Computed values

At the r2SCAN+rVV10 level, the reaction AlMe2(OiPr) → AlCH3* + CH3* + C3H7O* (in which further bonds part too; AlMe2(OiPr) = isopropoxodimethylaluminium) on clean cobalt (0001) surface (A = 0.84 nm² per cell) (remark: other bonds change too) shows a dTS(Al–O) of the bond cleaved in the reaction of 2.69 angstrom and a lower limit of the transition-state imaginary frequency of 117 1/cm.